Simulation summary

r2SCAN gives the (1 1 1) face of Al2BRh6 [No. 225] (9.0 Å thick) (remark: doubtful) an electronic DOS in a window of about ±0.2 eV centered on the Fermi energy of 0.631 states/eV per atom.
LDA predicts that AgCsS3 [No. 15] (remark: doubtful: it includes the strain energy of another functional's geometry) has a heat of formation of -0.50 eV/atom.
PET-MAD-S 1.6 (machine-learned potential) gives Sr-site La (La_Sr) (next to 3 Au and 4 Cu) in AuCuSr2 [No. 11] (on 1 of 16 sublattice sites) a ΔE_sub of -0.07 eV.
PBEsol predicts that Ag substituting for Pd (next to 2 Fe, 2 Mn, 6 Ni and 2 Pd) in MnFePd2Ni4 [Pmm2] (1 in 8) has a lattice constant a of 3.631 Å, a cell parameter along the b axis of 3.634 Å, a unit-cell parameter c of 7.264 Å, a doped-site bond distance d_avg, averaged over the 12 nearest neighbours of 2.625 Å and a lattice volume change on a per-atom basis of 0.477 %.
r2SCAN+rVV10 predicts that Zn4NiP7 [P1] (middle pair) (remark: doubtful: the reference from which the result counts may be unsound) has a pair binding energy (negative = bound) of -0.785 eV.
r2SCAN+SOC predicts that the (100) surface of Ir2Sn3 [C2/c] (9.9 Å film) has a vacuum work function of 4.36 eV.
r2SCAN predicts that Y2Ir2O7 [Fd-3m] has a bulk elastic modulus of 218 GPa.
r2SCAN predicts that IrNi2 [No. 139] has an electronic DOS in a window of about ±0.4 eV centered on the Fermi energy of 1.573 states/eV per atom.
PBEsol gives the (0 0 1) face of AgMn2Pd6 [No. 12] (7.8 Å thick) (remark: not the ground state) a surface energy γ of 2.09 J m⁻².
r2SCAN+D3(BJ)+SOC predicts that Pd-site Pt (Pt_Pd) in pyrite-type N2Pd (on 1 of 16 sublattice sites) (remark: doubtful) has a ΔE_sub of 0.48 eV.
r2SCAN gives Lu5ScIrO12 [P1] a bulk elastic modulus of 165 GPa.
PBEsol predicts that AuIr3Y4 [No. 123] has a bulk elastic modulus of 125 GPa.
HSE06 predicts that a neutral vacant H site (Va_H) (site 2 of 2) in Cs2H4Pd [No. 136] (28-atom supercell) has an average outward breathing displacement of the defect's nearest neighbours of 0.041 Å and a largest host-atom relaxation distance of 0.059 Å.
optB88-vdW gives neutral Cu on the Pd site (Cu_Pd) (next to 4 Cu and 8 Pd) in CuNbPd6 [No. 123] (32-atom cell, chemical potentials of the pure elements) (remark: doubtful: it includes the strain energy of another functional's geometry) a formation enthalpy of -0.09 eV.
r2SCAN+rVV10 gives Ge substituting for Si in CaNi3Si2 [P6/mmm] (1 in 12) an electronic DOS in a window of about ±0.4 eV centered on the Fermi energy of 0.535 states/eV per atom.
r2SCAN+D3(BJ)-ATM gives Sr-site Sc (Sc_Sr) in MoO6Sr3 [No. 148] (on 1 of 12 sublattice sites) (remark: doubtful: it includes the strain energy of another functional's geometry) a ΔE_sub of -0.65 eV.
HSE06+D3(BJ) predicts that In2SeS [P3m1] has a theoretical largest spacing between adjacent energy levels near the Fermi level of 1.303 eV and a theoretical electronic gap between occupied and empty levels of 1.303 eV.
r2SCAN+D3(BJ)-ATM gives a sheet of Mo3VSe7Te [Cm] (2 layers) an electronic DOS in a window of about ±0.2 eV centered on the Fermi energy of 0.447 states/eV per atom.
PBEsol predicts that a neutral vacant Cu site (Va_Cu) in As4Ca3Cu2Ni2 [No. 164] (33-atom supercell) has an electronic DOS in a window of about ±0.4 eV centered on the Fermi energy of 0.424 states/eV per atom.
r2SCAN+rVV10 gives FeNb2PtSn2 [No. 122] an average volume per atom of 18.7 Å³/atom.
r2SCAN+SOC gives the (1 0 0) face of SbSc4Te3 [No. 139] (8.7 Å thick) an electronic DOS in a window of about ±0.2 eV centered on the Fermi energy of 0.610 states/eV per atom.
PET-OMat-S (machine-learned potential) predicts that a neutral Se vacancy in NiAs-type MgSe [P63/mmc] (36-atom cell, Se-rich) has a formation enthalpy of 4.21 eV.
r2SCAN gives the (1 0 1) face of Hf5InRu4 [No. 123] (9.4 Å thick) an electronic DOS in a window of about ±0.2 eV centered on the Fermi energy of 0.649 states/eV per atom.
r2SCAN gives the (1 1 0) face of Cr4S8Sn [No. 216] (10.6 Å thick) a mean nearest-neighbour distance of 2.332 Å, a film thickness t from the outermost nuclear positions of 10.48 Å and a minimum atomic pair distance r_min of 2.209 Å.